Compound	System	Theory	Remark	Result
isolated system of one neutral chlorine atom and one neutral arsenic atom	lowest electronic state found, relative to the separate atoms	scalar-relativistic CCSD(T)	not checked against measurements	interaction energy (0.9 Å apart) 146.1 eV; interaction energy (1 Å apart) 97.00 eV; interaction energy (1.1 Å apart) 63.53 eV; interaction energy (1.2 Å apart) 40.47 eV; interaction energy (1.3 Å apart) 24.83 eV; interaction energy (1.4 Å apart) 14.43 eV
isolated system of one neutral fluorine atom and one neutral titanium atom	lowest electronic state found, relative to the separate atoms	scalar-relativistic ωB97M-V	not checked against measurements	interaction energy (1.5 Å apart) -4.190 eV
an isolated pair of neutral Be and I atoms	lowest electronic state found, relative to the separate atoms	scalar-relativistic r²SCAN	not checked against measurements	interaction energy (0.125 Å apart) 9672.3 eV; interaction energy (0.15 Å apart) 7065.7 eV; interaction energy (0.2 Å apart) 4171.3 eV; interaction energy (0.25 Å apart) 2630.6 eV; interaction energy (0.35 Å apart) 1206.2 eV; interaction energy (0.4 Å apart) 872.2 eV
isolated system of one neutral ruthenium atom and one neutral iridium atom	lowest electronic state found, relative to the separate atoms	scalar-relativistic r²SCAN	not checked against measurements	interaction energy (0.9 Å apart) 401.7 eV; interaction energy (1 Å apart) 239.7 eV